Calculated properties

Iodine incorporated on the selenium sublattice (3-fold site) in a sheet of ordered BiSbSe1.5Te1.5 (1 in 6) was studied in r²SCAN, where its work function equals 4.4 eV.